DFT results

At the PET-OMat-S (machine-learned potential) level, Mn3O4 [Fdd2] (-2.4% uniaxial strain along [001]) (remark: doubtful) shows an E_strained − E_unstrained of 1.464 meV/atom and an axial stress under uniaxial loading (tensile positive) of -1.437 GPa.
At the DFT (PBEsol) level, LuInGa2O6 [R3] (+1.6% biaxial strain in the (0001) plane, other dimensions held) shows an E_strained − E_unstrained of 7.782 meV/atom and an avg. in-plane stress (+ = tension) of 7.074 GPa.
At the PET-MAD-S 1.6 (machine-learned potential) level, Si4Ge3Sn [Pm] (-0.75% biaxial strain in the (100) plane) shows an E_strained − E_unstrained of 1.297 meV/atom and an avg. in-plane stress (+ = tension) of -1.281 GPa.
According to PET-MAD-S 1.6 (machine-learned potential), cubic V3Si (+1% (111) biaxial strain, out-of-plane dimension fixed) has an E_strained − E_unstrained of 3.215 meV/atom and an avg. in-plane stress (+ = tension) of 3.987 GPa.
According to PET-OMAD-S (machine-learned potential), cubic GaAgK2Cl6 [Fm-3m, cubic] ((111) in-plane biaxial strain of -1.5%) has an E_strained − E_unstrained of 1.416 meV/atom and an avg. in-plane stress (+ = tension) of -0.585 GPa.
According to PET-MAD-S 1.6 (machine-learned potential), tetragonal Ga2CuAgSe4 [I-4, tetragonal] (+2% (001) biaxial strain, out-of-plane dimension fixed) has an E_strained − E_unstrained of 7.123 meV/atom and an avg. in-plane stress (+ = tension) of 2.341 GPa.
At the MACE-MPA-0 (machine-learned potential) level, NaBa4Bi3O [I4/mcm] (+3% uniaxial strain along [001], other dimensions held) shows an E_strained − E_unstrained of 4.967 meV/atom and an axial stress under uniaxial loading (tensile positive) of 1.438 GPa.
At the PET-OMat-S+D3(BJ) (machine-learned potential) level, orthorhombic Zn2MgSeTe2 [Imm2, orthorhombic] ((001) in-plane biaxial strain of -0.8%) shows an E_strained − E_unstrained of 0.608 meV/atom and an avg. in-plane stress (+ = tension) of -0.448 GPa.
According to DFT (LDA), trigonal Sn2GeSeTe2 [P-3m1, trigonal] ((10-10) in-plane biaxial strain of -1%) has an E_strained − E_unstrained of 1.707 meV/atom and an avg. in-plane stress (+ = tension) of -1.004 GPa.
At the DFT (LDA) level, 3R-MoS2 ((0001) in-plane biaxial strain of +2.25%) shows an E_strained − E_unstrained of 14.51 meV/atom and an avg. in-plane stress (+ = tension) of 6.211 GPa.
According to MACE-MPA-0 (machine-learned potential), monoclinic Hf5N5O2 [C2/m, monoclinic] (-0.5% uniaxial deformation along [010]) has an E_strained − E_unstrained of 0.369 meV/atom and an axial stress under uniaxial loading (tensile positive) of -2.037 GPa.
At the MACE-MPA-0 (machine-learned potential) level, trigonal Al2LuLaO6 [P-3m1, trigonal] ((11-20) in-plane biaxial strain of +0.75%) shows an E_strained − E_unstrained of 0.813 meV/atom and an avg. in-plane stress (+ = tension) of 1.395 GPa.
At the DFT (PBEsol) level, monoclinic Ta2ScLaO8 [Cm, monoclinic] ((001) in-plane biaxial strain of +2%) shows an E_strained − E_unstrained of 7.443 meV/atom and an avg. in-plane stress (+ = tension) of 4.582 GPa.
According to DFT (r2SCAN), tetragonal NbAlSr2O6 [P4/mmm, tetragonal] (+1.5% uniaxial deformation along [100]) has an E_strained − E_unstrained of 2.386 meV/atom and an axial stress under uniaxial loading (tensile positive) of 4.371 GPa.
At the DFT (r2SCAN) level, monoclinic Ge3Si5C4 [Pm, monoclinic] (+1.6% (100) biaxial strain, out-of-plane dimension fixed) (remark: doubtful) shows an E_strained − E_unstrained of 5.917 meV/atom.
At the DFT (PBEsol) level, tetragonal NbP [I4_1md, tetragonal] ((110) in-plane biaxial strain of -3%) shows an E_strained − E_unstrained of 44.51 meV/atom and an avg. in-plane stress (+ = tension) of -15.98 GPa.
According to PET-OMat-S+D3(BJ) (machine-learned potential), a sheet of TiZrS2Se2 (+1% in-plane uniaxial strain perpendicular to the shortest lattice vector) has an E_strained − E_unstrained of 0.778 meV/atom and a uniaxial membrane stress (negative in compression) of 0.669 N/m.
At the RPBE level, monoclinic SnGeSi4O12 [C2, monoclinic] ((001) in-plane biaxial strain of -0.8%) (remark: doubtful: it includes the strain energy of another functional's geometry) shows an E_strained − E_unstrained of 1.454 meV/atom.
According to PBE+D3(BJ), orthorhombic SnMo3S8 [Pmm2, orthorhombic] (+2.4% (010) biaxial strain, out-of-plane dimension fixed) has an E_strained − E_unstrained of 13.74 meV/atom and an avg. in-plane stress (+ = tension) of 4.916 GPa.
At the DFT (PBEsol) level, a sheet of W2MoS6 (+2.4% uniaxial strain along a shortest lattice vector) shows an E_strained − E_unstrained of 6.565 meV/atom and a uniaxial membrane stress (negative in compression) of 3.102 N/m.
According to DFT (PBEsol), hexagonal Ge3Si3N8 [P-6, hexagonal] ((0001) in-plane biaxial strain of -3%) (remark: doubtful) has an E_strained − E_unstrained of 30.57 meV/atom.
At the PBE+D3(BJ) level, a sheet of GaTe (+3% in-plane uniaxial strain perpendicular to the shortest lattice vector) shows an E_strained − E_unstrained of 5.525 meV/atom and a uniaxial membrane stress (negative in compression) of 1.625 N/m.
At the SevenNet-0 (machine-learned potential) level, beta-Ge3N4 ((0001) in-plane biaxial strain of +1%) shows an E_strained − E_unstrained of 2.653 meV/atom and an avg. in-plane stress (+ = tension) of 3.301 GPa.
According to PET-OMAD-S (machine-learned potential), trigonal SnGeSi [P3m1, trigonal] (-3% uniaxial deformation along [11-20]) has an E_strained − E_unstrained of 6.277 meV/atom and an axial stress under uniaxial loading (tensile positive) of -2.635 GPa.